DFT results

(001)-oriented orthorhombic intermetallic V2Ni3 surface in Cmcm, 4.1-Å-thick slab by PBEsol+SOC => work function 4.79 eV
Mg3Pt3In2 in P63/mcm, neutral B interstitial, 32-atom cell, from the pure elements by DFT (r2SCAN) => defect formation energy 0.76 eV
tetragonal intermetallic Fe2PtNi in I4/mmm, substitutional Zn on the Fe site, sublattice concentration 1/16 by DFT (r2SCAN) => substitution energy -0.12 eV
tetragonal intermetallic Hf5Fe2Au in I4/mcm, neutral Au monovacancy, supercell of 32 atoms by hybrid DFT (HSE06) => density of states within about 0.4 eV of the Fermi level 0.634 states/eV per atom
monoclinic Sb2AsS2 in C2/m, freestanding sheet, 3 layers thick by rVV10 => ionization potential 4.47 eV
ZrAuAl2 in P4/mmm, neutral Al-on-Au antisite, 32-atom cell by DFT (r2SCAN) => density of states within about 0.4 eV of the Fermi level 0.348 states/eV per atom
orthorhombic intermetallic Ca4Pd3Ag in Pmm2 by DFT (r2SCAN) => density of states within about 0.4 eV of the Fermi level 0.336 states/eV per atom
(10-10)-oriented trigonal intermetallic PdNiIn3 surface in P-3m1, 11.5-Å-thick slab by DFT (r2SCAN) => work function 4.45 eV